DFT results

At the AM05 level, La2Lu2Te2SeS (#10) shows a calculated band gap of 0.00 eV.